DFT results

formula, space group, case, method, electron affinity [eV]
K2 Sn3 Te5, C2/m, "(100) surface, 13.6 Å slab", BEEF-vdW, 3.7